DFT results

At the optB88-vdW level, orthorhombic MgNa2KH5 (Immm, orthorhombic) (remark: doubtful: it includes the strain energy of another functional's geometry) shows an energy of formation of -0.33 eV/atom.
According to HSE06, CdBe3Te4 (Pmm2) has an energy of formation of -0.48 eV/atom.
According to AM05, cubic InPtRhMn (F-43m, cubic) (remark: doubtful: it includes the strain energy of another functional's geometry) has an energy of formation of -0.30 eV/atom.
At the WC level, MgZn3S4 (P-4m2) shows an energy of formation of -0.97 eV/atom.
According to PBEsol, orthorhombic Al4Ni2TaTi (Pmm2, orthorhombic) has an energy of formation of -0.31 eV/atom.
At the WC level, orthorhombic TiNb4N5 (Amm2, orthorhombic) (remark: doubtful: it includes the strain energy of another functional's geometry) shows an energy of formation of -1.39 eV/atom.
At the r²SCAN level, rhombohedral TaLaBa2O6 (R-3, rhombohedral) shows an energy of formation of -3.38 eV/atom.
At the PBEsol level, tetragonal La2YMgO (P4/mmm, tetragonal) shows an energy of formation of -1.24 eV/atom.
According to r²SCAN, cubic Cs4I3F (Pm-3m, cubic) has an energy of formation of -1.99 eV/atom.
At the PBEsol level, RbInSnBr6 (P312) shows an energy of formation of -1.16 eV/atom.
At the r2SCAN+D4 level, tetragonal In2S2Se (I4_1md, tetragonal) (remark: doubtful: it includes the strain energy of another functional's geometry) shows an energy of formation of -0.72 eV/atom.
According to PBEsol, tetragonal YKF4 (P4/mmm, tetragonal) has an energy of formation of -3.73 eV/atom.
According to PBEsol, tetragonal V4TiZr3Ge4 (I4mm, tetragonal) has an energy of formation of -0.70 eV/atom.
At the r2SCAN+rVV10 level, tetragonal InRu3Nb2 (P4/mmm, tetragonal) shows an energy of formation of -0.30 eV/atom.
According to r²SCAN, scheelite-type HfGeO4 (remark: doubtful: it includes the strain energy of another functional's geometry) has an energy of formation of -2.90 eV/atom.
At the r2SCAN+rVV10+SOC level, trigonal Al2Ga4PSb5 (P3m1, trigonal) shows an energy of formation of -0.22 eV/atom.